Simulation summary

Crystal  Symmetry  System  Method  Result
W2Mo  C2/m, No. 12  -  DFT (LDA)  density of electronic states g(E) within roughly 0.4 eV on either side of the Fermi level 0.545 states/eV per atom
LiSrP  P-6m2, No. 187  (11-20)-oriented surface, thickness t = 10.6 Å  TASK  computed E_g^dir 1.848 eV
KAuBr6  P-1, No. 2  Ba substitutional on K (Ba_K), site fraction 1/4  DFT-HSE06  computed largest gap near E_F 2.267 eV; computed energy gap between occupied and unoccupied states 0.000 eV
AgBi3O4Br2  Amm2  -  DFT-PBEsol  lattice parameter a 5.520 Å; b lattice parameter 5.536 Å; c 12.35 Å; density 8.440 g/cm3; average nearest-neighbor distance 2.452 Å; minimum distance between any two atoms 2.231 Å
Sc2HfIr9  P4/mmm, No. 123  Pt substitutional on Ir (Pt_Ir) (site 1 of 4), site fraction 1/18  PET-MAD-S 1.6 (machine-learned potential)  substitution energy E_sub -0.46 eV
RhCu8  I4/mmm, No. 139  Li substitutional on Cu (Li_Cu) (next to 10 Cu and 2 Rh), site fraction 1/24  DFT-HSE06  density of electronic states g(E) within roughly 0.4 eV on either side of the Fermi level 0.279 states/eV per atom
Ba2HgO2Br2  C2/m, No. 12  (010)-oriented surface, thickness t = 10.6 Å  HISS+SOC  electron affinity (EA) 1.49 eV
BaSrAl4O8  Imm2  -  DFT-HSE06  computed largest gap near E_F 6.150 eV; computed energy gap between occupied and unoccupied states 6.150 eV